Computed values

Task: estimate the HSE06 result for a near-interface V_O at the 4H-SiC(0001)/Al2O3 interface (Al2O3/4H-SiC interface #2 (C-face, (000-1)), 5.3 Å on the amorphous Al2O3 side, bonded to 3 Al) (remark: one site in one model; a metastable level; not converged with the cell's size; this method missed its lab check).
Answer: Et − Ev (+1/0), 4H-SiC 1.72 eV, EC − E(+1/0) for 4H-SiC 1.41 eV, Et − Ev (+1/0), a-Al2O3 3.69 eV and (+1/0) charge transition level below the CBM of amorphous Al2O3 1.75 eV

Task: estimate the rev-vdW-DF2 result for the H-transfer step from adsorbed CH2CHCCH2 to the Ir(211) surface, CH2CHCCH2* → CH2CHCCH* + H*.
Answer: transition-state C–H bond length for the bond being broken 1.40 Å, transition-state imaginary-mode wavenumber with immobile slab atoms, sign dropped 575 cm^-1, q_Bader(ads) at the TS -0.39 e and zero-point vibrational energy correction to the forward reaction barrier -0.17 eV

Q: What does transition-state theory on r2SCAN-D4//PBE0-D3(BJ) give for the gas-phase reaction GeMe3(StBu) → GeMe3(SH) + Me2C=CH2 (remark: not checked against measurements)?
A: The log10(k∞/s⁻¹) at 200 °C is -8.5, the log10(k∞/s⁻¹) at 300 °C is -4.6 and the log10(k∞/s⁻¹) at 400 °C is -1.8.

Q: What does HSE06 on r2SCAN geometries give for 3C-SiC:Te (F-43m, [Te] = 3.0×10²¹ cm⁻³, 6.25% of Si sites) (neutral dopants arranged periodically, fixed undoped r2SCAN cell, without spin-orbit interaction) (remark: this method missed its lab check)?
A: The electron conductivity effective mass is 0.457 mₑ and the unscreened plasma frequency is 4.27 eV.

Q: What does ωB97M-V without VV10//ωB97X-D3(BJ) give for gaseous IF6 (name: iodine hexafluoride) (remark: not checked against measurements)?
A: The orientationally averaged static electronic polarizability is 7.36 Å^3.

Task: estimate the HSE06 result for wz-Al0.83Sc0.17N containing compensating V_cation (4.17% of cation sites) and V_N (4.17% of N sites) (stress-free, Al38Sc8N46 SQS supercell, one configuration, monodomain).
Answer: d33 16.4 pm/V, d31 -5.8 pm/V, d15 -2.6 pm/V and effective piezoelectric coefficient d33,f of a clamped film along c 10.39 pm/V

Task: estimate the rev-vdW-DF2 result for Co(cyclo[CCHCHCHCH])(CO)2 adsorbed on Co/Si-terminated CoSi2(110).
Answer: nearest surface Si distance from adsorbate Co 2.18 Å, shortest Co(adsorbate)–Co(surface) bond length 2.64 Å, nearest surface Si distance from adsorbate C 1.93 Å, nearest surface Co distance from adsorbate C 1.88 Å, r_max(Co–C), adsorbate-internal bonds 2.12 Å and longest carbon-carbon bond length in the adsorbate 1.44 Å

Task: estimate the HSE06 on r2SCAN geometries result for an In atom (bonded to 5 O; to 6 O without the defect; 3.66 Å from the defect) at interstitial H (charge -1; as a hydroxyl; nearest metals Zn at 2.5 Å, In at 2.5 Å, In at 2.6 Å, Zn at 2.6 Å and In at 3.6 Å) in a-InGaZnO4 at a low density of 5.24 g/cm³ (remark: such values missed their lab check, which had only other elements; a learned potential made the glass; metals trap two of the electrons, and in HSE06 such forms are almost never as stable as charge +1; includes a lasting rearrangement of the glass).
Answer: C_Q(¹¹⁵In) 228 MHz